ordered Mg0.25Zn0.75Se in No. 215, Mo_i, an ordered alloy by DD-RSH-CAM (remark: a lower state may be missing; this method missed its lab check on levels) => zero-phonon energy for hole capture at a centre of charge +1 1.96 eV, Franck-Condon shift d_FC for capture of a hole by a center of charge +1 0.33 eV, ⟨ħω⟩ (h⁺ capture, initial q = +1) 26 meV, S (Huang–Rhys, lower bound) for h⁺ capture at q = +1 13.0, classical NMP hole-capture barrier (initial charge state +1) 2.02 eV, PL band maximum ħω_max for radiative capture of a VBM hole in charge state +1 1.63 eV
cubic La2O3, Nb_La, on the 24d site with 6 O neighbours at a mean 2.45 Å by DD-RSH-CAM (remark: a charge may not be stable) => zero-phonon energy for hole capture at a centre of charge +1 4.81 eV, Franck-Condon shift d_FC for capture of a hole by a center of charge +1 1.35 eV, ⟨ħω⟩ (h⁺ capture, initial q = +1) 69 meV, S (Huang–Rhys, lower bound) for h⁺ capture at q = +1 19.5, classical NMP hole-capture barrier (initial charge state +1) 2.22 eV, PL band maximum ħω_max for radiative capture of a VBM hole in charge state +1 3.46 eV
rhombohedral TiBaO3 in No. 160, W_i by HSE06 (remark: a lower state may be missing; an unsure finite-size correction; the guest may have taken a host atom's site; this method missed its lab check on levels) => zero-phonon energy for hole capture at a centre of charge +5 2.22 eV, Franck-Condon shift d_FC for capture of a hole by a center of charge +5 0.93 eV, PL band maximum ħω_max for radiative capture of a VBM hole in charge state +5 1.29 eV, free-to-bound emission linewidth at 300 K (hole capture in charge state +5) 0.63 eV
zircon-type HfSiO4, W_Si by r2SCAN with HSE06 band edges => E_ZPL (electron capture, initial charge +2) 3.86 eV, lattice relaxation energy for electron capture by the +2 charge state 1.28 eV, ⟨ħω⟩ (e⁻ capture, initial q = +2) 84 meV, HR factor S, lower limit (e⁻ capture, charge state +2) 15.2, classical activation energy for non-radiative electron capture by a centre of charge +2 1.31 eV, luminescence band width at 300 K for capture of an electron by the defect with charge +2 0.80 eV
cubic ZnS, Sn_S by r2SCAN with HSE06 band edges => E_ZPL (electron capture, initial charge +1) 1.75 eV, lattice relaxation energy for electron capture by the +1 charge state 0.47 eV, ⟨ħω⟩ (e⁻ capture, initial q = +1) 25 meV, HR factor S, lower limit (e⁻ capture, charge state +1) 18.3, classical activation energy for non-radiative electron capture by a centre of charge +1 0.89 eV, luminescence band width at 300 K for capture of an electron by the defect with charge +1 0.38 eV
rutile GeO2 in No. 136, Cu_i by HSE06 (remark: a lower state may be missing; this method missed its lab check on levels) => zero-phonon energy for hole capture at a centre of charge +1 2.58 eV, Franck-Condon shift d_FC for capture of a hole by a center of charge +1 1.69 eV, ⟨ħω⟩ (h⁺ capture, initial q = +1) 58 meV, classical NMP hole-capture barrier (initial charge state +1) 0.12 eV, PL band maximum ħω_max for radiative capture of a VBM hole in charge state +1 0.89 eV, free-to-bound emission linewidth at 300 K (hole capture in charge state +1) 0.82 eV
InAl7N8 in Cm, Li on Al's site, an ordered alloy, on the 2a site with 4 N neighbours at a mean 1.91 Å by HSE06 (remark: a lower state may be missing) => E_ZPL (electron capture, initial charge -1) 2.91 eV, lattice relaxation energy for electron capture by the -1 charge state 0.79 eV, ⟨ħω⟩ (e⁻ capture, initial q = -1) 74 meV, HR factor S, lower limit (e⁻ capture, charge state -1) 10.6, classical activation energy for non-radiative electron capture by a centre of charge -1 1.44 eV, PL peak position for radiative electron capture by the -1 charge state 2.13 eV
rhombohedral perovskite AlLaO3, Pd_La by r2SCAN with HSE06 band edges => E_ZPL (electron capture, initial charge -1) 2.75 eV, lattice relaxation energy for electron capture by the -1 charge state 1.26 eV, ⟨ħω⟩ (e⁻ capture, initial q = -1) 56 meV, classical activation energy for non-radiative electron capture by a centre of charge -1 0.44 eV, luminescence band width at 300 K for capture of an electron by the defect with charge -1 0.70 eV
ordered Mg0.75Cd0.25Te in No. 215, N_i, an ordered alloy by DD-RSH-CAM (remark: a lower state may be missing; this method missed its lab check on levels) => zero-phonon energy for hole capture at a centre of charge -1 1.84 eV, Franck-Condon shift d_FC for capture of a hole by a center of charge -1 0.91 eV, ⟨ħω⟩ (h⁺ capture, initial q = -1) 29 meV, classical NMP hole-capture barrier (initial charge state -1) 0.24 eV, PL band maximum ħω_max for radiative capture of a VBM hole in charge state -1 0.93 eV, free-to-bound emission linewidth at 300 K (hole capture in charge state -1) 0.54 eV
Zn4SeS3 in P-43m, interstitial Ta, an ordered alloy by DD-RSH-CAM (remark: a lower state may be missing; this method missed its lab check on levels) => E_ZPL (electron capture, initial charge +3) 2.76 eV, lattice relaxation energy for electron capture by the +3 charge state 0.27 eV, ⟨ħω⟩ (e⁻ capture, initial q = +3) 31 meV, HR factor S, lower limit (e⁻ capture, charge state +3) 8.5, classical activation energy for non-radiative electron capture by a centre of charge +3 5.84 eV, PL peak position for radiative electron capture by the +3 charge state 2.50 eV
luzonite-type Ga0.75Al0.25As, Au_i, an ordered alloy by r2SCAN with HSE06 band edges (remark: a lower state may be missing) => zero-phonon energy for hole capture at a centre of charge -1 0.97 eV, Franck-Condon shift d_FC for capture of a hole by a center of charge -1 0.25 eV, free-to-bound emission linewidth at 300 K (hole capture in charge state -1) 0.27 eV
C-type Sc2O3, Ta_i by HSE06 (remark: a lower state may be missing; an unsure finite-size correction; this method missed its lab check on levels) => E_ZPL (electron capture, initial charge +5) 2.98 eV, lattice relaxation energy for electron capture by the +5 charge state 1.07 eV, ⟨ħω⟩ (e⁻ capture, initial q = +5) 66 meV, HR factor S, lower limit (e⁻ capture, charge state +5) 16.1, classical activation energy for non-radiative electron capture by a centre of charge +5 0.86 eV, PL peak position for radiative electron capture by the +5 charge state 1.91 eV
HfZrO4 in Cmmm, K on Zr's site by r2SCAN with HSE06 band edges + a polaron self-interaction correction => E_ZPL (electron capture, initial charge -2) 4.20 eV, lattice relaxation energy for electron capture by the -2 charge state 1.44 eV, ⟨ħω⟩ (e⁻ capture, initial q = -2) 52 meV, HR factor S, lower limit (e⁻ capture, charge state -2) 27.9, classical activation energy for non-radiative electron capture by a centre of charge -2 1.32 eV, luminescence band width at 300 K for capture of an electron by the defect with charge -2 0.74 eV
ordered Ga0.875Al0.125As in No. 216, Ti_Al, an ordered alloy by HSE06 (remark: this method missed its lab check on levels) => E_ZPL (electron capture, initial charge +1) 1.15 eV, lattice relaxation energy for electron capture by the +1 charge state 0.14 eV, ⟨ħω⟩ (e⁻ capture, initial q = +1) 28 meV, HR factor S, lower limit (e⁻ capture, charge state +1) 4.9, classical activation energy for non-radiative electron capture by a centre of charge +1 1.90 eV, PL peak position for radiative electron capture by the +1 charge state 1.01 eV
wurtzite BeO in No. 186, Ag_i by r2SCAN with HSE06 band edges (remark: a lower state may be missing; the guest may have taken a host atom's site; the carriers may be the host's own) => zero-phonon energy for hole capture at a centre of charge 0 6.54 eV, Franck-Condon shift d_FC for capture of a hole by a center of charge 0 1.20 eV, free-to-bound emission linewidth at 300 K (hole capture in charge state 0) 0.83 eV
rhombohedral InSe, Au_i by r2SCAN+rVV10 with HSE06 band edges (remark: a lower state may be missing; a charge may not be stable) => zero-phonon energy for hole capture at a centre of charge 0 0.83 eV, Franck-Condon shift d_FC for capture of a hole by a center of charge 0 0.48 eV
diamond-cubic Ge, substitutional Ce dopant by DD-RSH-CAM (remark: an unsure finite-size correction; a charge may not be stable; not converged with the cell's size; this method missed its lab check on levels) => E_ZPL (electron capture, initial charge 0) 0.50 eV, lattice relaxation energy for electron capture by the 0 charge state 0.25 eV, ⟨ħω⟩ (e⁻ capture, initial q = 0) 15 meV, HR factor S, lower limit (e⁻ capture, charge state 0) 16.2, classical activation energy for non-radiative electron capture by a centre of charge 0 0.06 eV
Si2CN4 in No. 41, W_i by HSE06 (remark: a lower state may be missing; this method missed its lab check on levels) => E_ZPL (electron capture, initial charge +1) 3.82 eV, lattice relaxation energy for electron capture by the +1 charge state 1.32 eV, ⟨ħω⟩ (e⁻ capture, initial q = +1) 63 meV, HR factor S, lower limit (e⁻ capture, charge state +1) 21.0, classical activation energy for non-radiative electron capture by a centre of charge +1 1.19 eV, PL peak position for radiative electron capture by the +1 charge state 2.50 eV
ZnTe, Sc_Zn by DD-RSH-CAM (remark: this method missed its lab check on levels) => zero-phonon energy for hole capture at a centre of charge 0 1.98 eV, Franck-Condon shift d_FC for capture of a hole by a center of charge 0 0.18 eV, ⟨ħω⟩ (h⁺ capture, initial q = 0) 21 meV, S (Huang–Rhys, lower bound) for h⁺ capture at q = 0 8.3, classical NMP hole-capture barrier (initial charge state 0) 4.54 eV, PL band maximum ħω_max for radiative capture of a VBM hole in charge state 0 1.80 eV
Al8SbAs7 in F-43m, Cr on Al's site, an ordered alloy, on the 16e site with 3 As + 1 Sb neighbours at a mean 2.49 Å by DD-RSH-CAM (remark: may be too deep; this method missed its lab check on levels) => E_ZPL (electron capture, initial charge 0) 0.97 eV, lattice relaxation energy for electron capture by the 0 charge state 0.15 eV, ⟨ħω⟩ (e⁻ capture, initial q = 0) 33 meV, HR factor S, lower limit (e⁻ capture, charge state 0) 4.4, classical activation energy for non-radiative electron capture by a centre of charge 0 1.16 eV, PL peak position for radiative electron capture by the 0 charge state 0.83 eV
ordered AlSb0.5As0.5 in No. 115, O_i, an ordered alloy by r2SCAN+rVV10 with HSE06 band edges (remark: a lower state may be missing) => zero-phonon energy for hole capture at a centre of charge -2 0.91 eV, Franck-Condon shift d_FC for capture of a hole by a center of charge -2 0.25 eV, classical NMP hole-capture barrier (initial charge state -2) 0.42 eV
YAG (Al5Y3O12), Pd_i by HSE06 (remark: a lower state may be missing; this method missed its lab check on levels) => zero-phonon energy for hole capture at a centre of charge 0 3.37 eV, Franck-Condon shift d_FC for capture of a hole by a center of charge 0 1.34 eV, ⟨ħω⟩ (h⁺ capture, initial q = 0) 61 meV, classical NMP hole-capture barrier (initial charge state 0) 0.76 eV, PL band maximum ħω_max for radiative capture of a VBM hole in charge state 0 2.02 eV, free-to-bound emission linewidth at 300 K (hole capture in charge state 0) 0.74 eV
GaAl7N8 in Cm, K on Ga's site, an ordered alloy by DD-RSH-CAM => E_ZPL (electron capture, initial charge -1) 3.13 eV, lattice relaxation energy for electron capture by the -1 charge state 0.96 eV, ⟨ħω⟩ (e⁻ capture, initial q = -1) 74 meV, HR factor S, lower limit (e⁻ capture, charge state -1) 13.0, classical activation energy for non-radiative electron capture by a centre of charge -1 1.24 eV, PL peak position for radiative electron capture by the -1 charge state 2.18 eV
Al7BN8 in No. 8, Cr_i, an ordered alloy by r2SCAN with HSE06 band edges (remark: a lower state may be missing; an unsure finite-size correction) => zero-phonon energy for hole capture at a centre of charge +2 2.61 eV, Franck-Condon shift d_FC for capture of a hole by a center of charge +2 1.84 eV
CuAu-ordered Ga0.5Al0.5As in No. 115, Pd_Al, an ordered alloy by r2SCAN with HSE06 band edges => E_ZPL (electron capture, initial charge 0) 0.96 eV, lattice relaxation energy for electron capture by the 0 charge state 0.20 eV, ⟨ħω⟩ (e⁻ capture, initial q = 0) 24 meV, HR factor S, lower limit (e⁻ capture, charge state 0) 8.2, classical activation energy for non-radiative electron capture by a centre of charge 0 0.73 eV, luminescence band width at 300 K for capture of an electron by the defect with charge 0 0.25 eV
ordered Ga0.25Al0.75P in No. 215, Mn_Ga, an ordered alloy by HSE06 (remark: this method missed its lab check on levels) => E_ZPL (electron capture, initial charge 0) 1.84 eV, lattice relaxation energy for electron capture by the 0 charge state 0.23 eV, ⟨ħω⟩ (e⁻ capture, initial q = 0) 39 meV, HR factor S, lower limit (e⁻ capture, charge state 0) 6.0, classical activation energy for non-radiative electron capture by a centre of charge 0 2.81 eV, PL peak position for radiative electron capture by the 0 charge state 1.61 eV
ScAl7N8 in Cm, interstitial Au, an ordered alloy by r2SCAN with HSE06 band edges (remark: a lower state may be missing) => zero-phonon energy for hole capture at a centre of charge -1 3.87 eV, Franck-Condon shift d_FC for capture of a hole by a center of charge -1 0.84 eV, ⟨ħω⟩ (h⁺ capture, initial q = -1) 63 meV, S (Huang–Rhys, lower bound) for h⁺ capture at q = -1 13.3, classical NMP hole-capture barrier (initial charge state -1) 2.74 eV, free-to-bound emission linewidth at 300 K (hole capture in charge state -1) 0.59 eV
ordered Mg0.5Zn0.5O in No. 26, Ag_Mg, an ordered alloy by HSE06 => E_ZPL (electron capture, initial charge 0) 2.14 eV, lattice relaxation energy for electron capture by the 0 charge state 1.04 eV, ⟨ħω⟩ (e⁻ capture, initial q = 0) 55 meV, HR factor S, lower limit (e⁻ capture, charge state 0) 19.0, classical activation energy for non-radiative electron capture by a centre of charge 0 0.29 eV, PL peak position for radiative electron capture by the 0 charge state 1.10 eV
Dy2O3 in Ia-3, Nb on Dy's site, on the 8a site with 6 O neighbours at a mean 2.28 Å by HSE06 => zero-phonon energy for hole capture at a centre of charge +1 3.60 eV, Franck-Condon shift d_FC for capture of a hole by a center of charge +1 1.08 eV, ⟨ħω⟩ (h⁺ capture, initial q = +1) 70 meV, S (Huang–Rhys, lower bound) for h⁺ capture at q = +1 15.3, classical NMP hole-capture barrier (initial charge state +1) 1.48 eV, PL band maximum ħω_max for radiative capture of a VBM hole in charge state +1 2.53 eV
ordered Mg0.125Zn0.875Se in No. 216, Bi_Mg, an ordered alloy by HSE06 => zero-phonon energy for hole capture at a centre of charge 0 2.18 eV, Franck-Condon shift d_FC for capture of a hole by a center of charge 0 0.64 eV, ⟨ħω⟩ (h⁺ capture, initial q = 0) 14 meV, S (Huang–Rhys, lower bound) for h⁺ capture at q = 0 46.0, classical NMP hole-capture barrier (initial charge state 0) 0.93 eV, PL band maximum ħω_max for radiative capture of a VBM hole in charge state 0 1.54 eV
rock salt PbSe in No. 225, Ti_i by r2SCAN+rVV10 with HSE06 band edges (remark: a lower state may be missing; a charge may not be stable; this method missed its lab check on levels) => zero-phonon energy for hole capture at a centre of charge +3 0.54 eV, Franck-Condon shift d_FC for capture of a hole by a center of charge +3 0.24 eV, ⟨ħω⟩ (h⁺ capture, initial q = +3) 18 meV, S (Huang–Rhys, lower bound) for h⁺ capture at q = +3 13.3, classical NMP hole-capture barrier (initial charge state +3) 0.09 eV, free-to-bound emission linewidth at 300 K (hole capture in charge state +3) 0.27 eV
ceria (CeO2) in Fm-3m, Rh on Ce's site by r2SCAN with HSE06 band edges => E_ZPL (electron capture, initial charge +1) 1.96 eV